{"formula": "YMgPt4Ga2", "sg": "R-3m", "xc": "r2SCAN", "volume-specific absorption cross-section σ_abs/V of a small sphere in H₂O (400–700 nm) [μm²/μm³]": 24, "volume-specific absorption cross-section σ_abs/V of a small sphere in H₂O (700–1350 nm) [μm²/μm³]": 3.6}
{"formula": "Ca2Au15Bi2", "sg": "R-3m", "xc": "r2SCAN", "volume-specific absorption cross-section σ_abs/V of a small sphere in H₂O (400–700 nm) [μm²/μm³]": 23, "volume-specific absorption cross-section σ_abs/V of a small sphere in H₂O (700–1350 nm) [μm²/μm³]": 3.6}
{"formula": "Ti5WC6", "sg": "C2/m", "xc": "r2SCAN", "volume-specific absorption cross-section σ_abs/V of a small sphere in H₂O (400–700 nm) [μm²/μm³]": 8.8, "volume-specific absorption cross-section σ_abs/V of a small sphere in H₂O (700–1350 nm) [μm²/μm³]": 9.3}
{"formula": "Sr4Au2O", "sg": "I4/mmm", "xc": "r2SCAN", "volume-specific absorption cross-section σ_abs/V of a small sphere in H₂O (400–700 nm) [μm²/μm³]": 51, "volume-specific absorption cross-section σ_abs/V of a small sphere in H₂O (700–1350 nm) [μm²/μm³]": 8.3}
{"formula": "HfZnGe", "sg": "I4/mmm", "xc": "r2SCAN", "volume-specific absorption cross-section σ_abs/V of a small sphere in H₂O (400–700 nm) [μm²/μm³]": 11, "volume-specific absorption cross-section σ_abs/V of a small sphere in H₂O (700–1350 nm) [μm²/μm³]": 6.2}
{"formula": "Ca2Pd3As2", "sg": "C2/m", "xc": "r2SCAN", "volume-specific absorption cross-section σ_abs/V of a small sphere in H₂O (400–700 nm) [μm²/μm³]": 19, "volume-specific absorption cross-section σ_abs/V of a small sphere in H₂O (700–1350 nm) [μm²/μm³]": 6.8}
{"formula": "TaNi2Te3", "sg": "P21/m", "xc": "r2SCAN+rVV10", "volume-specific absorption cross-section σ_abs/V of a small sphere in H₂O (400–700 nm) [μm²/μm³]": 12, "volume-specific absorption cross-section σ_abs/V of a small sphere in H₂O (700–1350 nm) [μm²/μm³]": 4.5}
{"formula": "La2Au3Ga", "sg": "Imm2", "xc": "r2SCAN", "volume-specific absorption cross-section σ_abs/V of a small sphere in H₂O (400–700 nm) [μm²/μm³]": 26, "volume-specific absorption cross-section σ_abs/V of a small sphere in H₂O (700–1350 nm) [μm²/μm³]": 6.8}